Calculated properties

clean Cu(111), ordered monolayer of the phosphonic acid C11H25O3P (R-PO(OH)2 → RPO3H* + ½ H2, R = undecyl), 3.64 molecules/nm², 1 per cell
functional: BEEF-vdW on rev-vdW-DF2 geometries
remark: not checked against measurements
grafting energy per molecule from the vapour onto the ungrafted surface (favourable when negative): -1.42 eV
bare-surface work function Φ0: 4.99 eV

amorphous In-Ga-Zn oxide (In:Ga:Zn = 1:2:1), O atom (of a hydroxyl; neighbours Ga at 2.07 Å (which has 5 O), In at 2.23 Å (6 O), In at 2.25 Å (5 O); H at 0.978 Å; 0.98 Å from the defect) at interstitial H (charge +1; as a hydroxyl; nearest metals Ga at 2.5 Å, In at 2.7 Å, Zn at 2.7 Å, In at 2.9 Å and Ga at 2.9 Å), 1 eV broadening, energy scale calibrated to ZnO's measured peak
functional: r2SCAN with half a core hole
remark: such values missed their lab check; a learned potential made the glass
onset energy of the oxygen K-edge NEXAFS spectrum at the 0.25 Mb level: 533.60 eV
spectral centroid Ec of the oxygen K-edge absorption in the range 528 to 548 eV: 540.42 eV
E_peak (O K-edge XAS, peak 1 of 3): 538.8 eV
E_peak (O K-edge XAS, 2nd of 3 peaks): 541.8 eV
energy position of peak 3 of 3 in the O K-edge absorption spectrum: 545.6 eV

alpha-Al2O3 (R-3c), Zr on Al's site, charge -1, spin 1, about C3 symmetry, nucleus: Zr with 6 O at 2.12 to 2.23 Å, part of the defect and with the most spin
functional: r2SCAN on HSE06 geometries
remark: hardly checked against measurements for such a metal; much of the isotropic part may be the PAW potential's error; the isotropic part is numerically unsure by about 3 MHz; the orbital term is left out, and may be large; the isotropic part lacks core polarization; in a test radical the isotropic part was over 25% off the all-electron value
⁹¹Zr isotropic hyperfine coupling constant: 136 MHz

bare NiAl(110) surface, N atom (bonded to 2 H and C, and to Al of the surface) of intact adsorbed aniline, surface concentration Γ = 1.08 nm⁻²
functional: r2SCAN ΔSCF on r2SCAN+rVV10 geometries
remark: not checked against measurements
core-level N 1s binding-energy shift (relative to N bonded to 2 H and C in gaseous aniline, after adding the adsorbate-free surface's work function): 0.09 eV
initial-state part of the N 1s shift (relative to N bonded to 2 H and C in gaseous aniline, after adding the adsorbate-free surface's work function): 2.48 eV
final-state (screening) part of the N 1s shift (relative to N bonded to 2 H and C in gaseous aniline, after adding the adsorbate-free surface's work function): -2.39 eV

bare MgO(100) surface, reaction Mg* + ZrCl4(g) → [1 Zr in Mg's place, with 2 Cl adsorbed]* + MgCl2(g) at a top Mg atom (originally bonded to 5 O), surface unit cell of 1.41 nm²
functional: r2SCAN+rVV10
remark: not checked against measurements
energy change of the conversion reaction: -1.10 eV

gas-phase dissociative electron attachment e⁻ + SnMe3(OSiMe3) → SnMe2(OSiMe3) + CH3⁻
functional: ωB97M-V//ωB97X-D3(BJ)
remark: not checked against measurements
0 K thermochemical threshold energy: 2.92 eV

wurtzite AlN (#186), calcium substituting for aluminum
functional: DD-RSH-CAM
remark: a lower state may be missing; a further charge may be stable; this method missed its lab check
highest thermodynamically stable charge state: 2 e
lower limit of the stable charge states: -1 e

amorphous 5:1:3 indium-gallium-zinc oxide, O atom (bonded to 4 In; 3.89 Å from the defect) at an O vacancy (charge 0; the missing O was bonded to 3 In and 1 Ga; nearest metals In at 2.0 Å, In at 2.1 Å, In at 2.3 Å, Ga at 2.6 Å and In at 3.5 Å)
functional: r2SCAN
remark: not checked against measurements; a learned potential made the glass; it may ionize in a larger cell; with the core hole its sign may differ
initial-state O 1s core-level binding energy shift relative to the O average in the defect-free film: -0.08 eV
ΔEB(O 1s, initial state) with respect to the same site in the defect-free cell: -0.18 eV

BCl3 adsorbed on Si0.5Ge0.5(100)-(2×1), with one H on each dimer atom, coverage 0.82 per nm², intact
functional: rev-vdW-DF2//r2SCAN+rVV10
remark: not checked against measurements; one random arrangement of the alloy
E_ads (negative for stable adsorption): -0.27 eV

low-density a-InGaZnO4 (ρ = 5.24 g/cm³), Ga atom (bonded to 4 O at 1.82 to 1.87 Å) (the lower in coupling of 2 such), melt-quench model no. 8, without defects
functional: HSE06 on r2SCAN geometries
remark: such values missed their lab check; a learned potential made the glass
⁷¹Ga QCC (C_Q): -14.1 MHz

tetragonal Zr2Si (#140)
functional: optB88-vdW//rev-vdW-DF2
formation enthalpy: -0.73 eV atom⁻¹
experimental value: formation enthalpy = -210 kJ/mol (298 K)

an O vacancy with added F near the interface of amorphous Al2O3 on amorphous InGaZnO4, 2.4 Å into the amorphous InGaZnO4 from interface 1
functional: r2SCAN
remark: one site in one model; shallow levels aren't counted
charge state stable throughout the band gap of amorphous InGaZnO4: 1 e

clean Si0.25Ge0.75(001)-2×1, band of the Ge-H stretch of GeH3 bonded to Si (one mode per cell) at the reacting site after the step GeH4(g) → GeH3* + H* (at the two atoms of one dimer (bare Si and bare Si)), 2.5 nm² supercell
functional: rev-vdW-DF2
remark: not checked against measurements; the product may have lower forms
IR intensity per cell with the field normal to the surface: 29 km/mol

Re solute atom in the [001]-tilt Σ5 (310) symmetric grain boundary of bcc Mo, 1 solute atom per 0.78 nm²
functional: r2SCAN
remark: only its sign was checked against measurements
solute-induced change in the work of separation per solute atom in the Rice-Wang model, solute staying where cleavage leaves it (negative = embrittling): 0.21 eV
change in ideal work of separation per area, solute remaining where cleavage leaves it: 0.04 J/m2

alpha-GaN, arsenic substituting for nitrogen paired with the nitrogen vacancy, charge 0, spin 1/2, about Cs symmetry, nucleus: As with 4 Ga at 2.27 to 2.31 Å, part of the defect, 3.56 Å from the atom with the most spin
functional: HSE06
remark: the isotropic part lacks core polarization; in a test radical the isotropic part was over 25% off the all-electron value
Fermi contact hyperfine constant of ⁷⁵As: -21.1 MHz
⁷⁵As anisotropic HFCC (A∥ − A_iso)/2: -1.61 MHz

cubic BAs (#216), 1/2[1-10](111) slip, shuffle set, free-electron concentration of 2×10²⁰ cm⁻³
functional: r2SCAN
remark: not checked against measurements
unstable stacking energy, atoms relaxed laterally as well as along the fault normal: 2851 mJ/m²
fractional slip displacement at the energy maximum, with lateral as well as normal relaxation: 0.5

SiOCH, modeled as methylated amorphous SiO2 with 2.8 Si-CH3 and 1.4 OH per nm², reaction OH* + PhSH → SPh* + H2O (PhSH = benzenethiol), supercell area 1.45 nm², p_gas = 10 Pa
functional: transition-state theory on rev-vdW-DF2//r2SCAN+rVV10
remark: this method missed its lab check on sticking probabilities; one patch of a glass that a learned potential made; the slab may have a lower form
Arrhenius activation energy of the surface reaction starting from the adsorbed state at 250 °C: 1.70 eV
lg(k/s⁻¹) for the reaction starting from the adsorbed state, 250 °C: -4.6
log10 of the reverse rate constant in s⁻¹ at 250 °C: 4.1
log10 of the reaction probability at 250 °C: -15.2

gaseous SnCl4(PMe3), name: tetrachloro(trimethylphosphine)tin
functional: ωB97X-D3(BJ)
Sn Hirshfeld charge: 0.45 e
algebraically smallest Hirshfeld charge of an individual chlorine atom: -0.22 e
maximum Hirshfeld atomic charge q_max(Cl): -0.21 e
Hirshfeld charge on the trimethylphosphine ligand: 0.41 e

non-crystalline silicon oxycarbide containing 9 atom % C but no H (simulation cell Si42C10O64), reaction Si-C + H2O → Si-OH + H-C of one molecule with one Si-C bond, for a single site chosen for its low-energy transition state, bond length 1.94 Å, the Si under attack bound to 3 O and 1 C and the departing C to 4 Si, Si–C–Si angles to the bond 106°, 110° and 114°
functional: r2SCAN+rVV10
remark: this method missed its lab check on reaction energies; the glass is a bond-switching model
net reaction energy E_rxn (reference: molecule in vacuum and empty glass matrix, negative values favorable): -1.40 eV

cubic Nb (#229), substitutional aluminum paired with the vacancy, in the lowest-energy configuration along its migration path
functional: r2SCAN
remark: a rival form or path lies close; the same calculation in PBEsol missed its lab check
relaxation volume: -10.5 Å^3

ZrO2:Gd,Ce (P21/c monoclinic), Gd on 6.25% and Ce on 3.12% of cation sites, compensating vacancies on 1.56% of O sites, relaxed lattice parameters and positions (zero stress), one Zr29Gd2CeO63 SQS, no configurational averaging
functional: r2SCAN+rVV10
remark: not checked against measurements
bulk modulus (Voigt–Reuss–Hill average): 163 GPa
Hill average of the shear modulus, μH: 87 GPa

hcp Ru(0001) / B32 LiAl(110) junction, from bottom to top, interface supercell of 14:3 surface cells, strain no more than 2.2%, close-packed rows 4° off those of the crystal before
functional: r2SCAN + Landauer transport
remark: this method missed its lab check on sharp joins of pure metals; an idealized interface; sensitive to the cell, as the crystal has few channels; a lower structure may exist
RA product: 15.8 fΩ m²
mean reflection coefficient for electrons arriving from the bottom Ru layer: 97.0 %
average reflection probability of electrons arriving from the overlying LiAl: 65.2 %
Landauer conductance per unit cross-sectional area: 0.05121 ×10¹⁵ S/m²

bare W(110), reaction Hf(MeCp)2Me(OMe) → C14H19HfO* + H* (by C-H scission; Hf(MeCp)2Me(OMe) = methoxo(methyl)bis(methylcyclopentadienyl)hafnium) at a full inhibitor layer of aniline (bound by aniline → C6H6N* + ½ H2; 2.0 per nm²), 1.48 nm² cell, gas at 10 Pa
functional: transition-state theory on r2SCAN+rVV10
remark: not checked against measurements; assumes that the H is carried off; with estimated vibrations
log10 of the net turnover frequency in s⁻¹ at 150 °C, neglecting competing reactions: 1.8
log10 of the net turnover frequency in s⁻¹ at 250 °C, neglecting competing reactions: 0.6
log10 of the net turnover frequency in s⁻¹ at 350 °C, neglecting competing reactions: -0.1

ferroelectric LiTaO3, gallium substituting for tantalum
functional: r2SCAN with HSE06 band edges
remark: the host's gap is unsure; the carriers probably lie mostly on the host's atoms
(3+/2-) transition level above the valence band: 1.33 eV
(3+/2-) transition level below the conduction band: 4.11 eV

tin-doped tetragonal-phase Hf0.5Zr0.5O2 (P42/nmc), doping level 37.5% of cation sites, relaxed lattice parameters and positions (zero stress), one Sn12Hf10Zr10O64 SQS, no configurational averaging
functional: r2SCAN+rVV10
remark: the tetragonal cell is distorted, and is tetragonal only on average
effective coordination number around Sn: 5.7
average bond length of Sn: 2.062 angstrom
effective coordination number around Hf: 5.9
average bond length of Hf: 2.106 angstrom
effective coordination number around Zr: 6.2
average bond length of Zr: 2.137 angstrom

intermediate of the gas-phase silylation Ru(MeCp)2 + SiH4 → Ru(MeCp)(SiH3) + MeCpH, singlet, whose only reacting bonds are the old Ru-C and the new Ru-Si; MeCpH: 1-methylcyclopentadiene
functional: ωB97M-V//ωB97X-D3(BJ)
remark: not checked against measurements
relative enthalpy at 298 K (vs. separated reactants): 110.9 kJ mol⁻¹

the gas-phase dissociation Sn(vinyl)2 → Sn(vinyl) + C2H3
functional: PBE0-D3(BJ)//ωB97X-D3(BJ)
remark: not checked against measurements
ΔE_diss(0 K): 2.72 eV

gaseous RhS2⁺, triplet, rearranged, cation of: rhodium disulfide
functional: r2SCAN-D4//ωB97X-D3(BJ)
remark: the singlet is spin-contaminated, so the true gap is probably about twice this; a ground state's spin is unsure
electronic energy of the singlet state with respect to the triplet state: 0.04 eV

gaseous Si(NCO)4, name: tetrakis(isocyanato)silane
functional: ωB97M-V without VV10//ωB97X-D3(BJ)
remark: not checked against measurements
isotropic static electronic polarizability: 15.8 Å^3

O diffusion along the Σ3 (112)[1-10] symmetric tilt grain boundary in fcc Rh
functional: r2SCAN
remark: this method missed its lab check
energy barrier for interstitial oxygen migration parallel to [1-10]: 0.57 eV
energy barrier for interstitial oxygen migration parallel to [11-1]: 1.52 eV

an isolated pair of neutral O and Bi atoms, lowest electronic state found, relative to the separate atoms
functional: scalar-relativistic LDA
remark: not checked against measurements
interatomic potential at 0.2 Å: 10432.7 eV
interatomic potential at 0.25 Å: 6487.3 eV
interatomic potential at 0.3 Å: 4198.8 eV
interatomic potential at 0.35 Å: 2838.3 eV
interatomic potential at 0.4 Å: 1994.8 eV
interatomic potential at 0.45 Å: 1440.9 eV

a free-standing (100) film of 6 cation layers cut from polar orthorhombic (Pca21) Hf0.5Zr0.5O2, polar axis c, Hf and Zr in alternate planes, with 4 H2O taken up on each face per 26 Å² cell
functional: r2SCAN+rVV10
remark: this method missed its lab check
surface energy per unit area (mean of both faces, relative to the crystal and free H2O at 0 K): -1.08 J/m2
total-energy change on adsorption per H2O added to the pristine slab (negative if stabilizing): -1.176 eV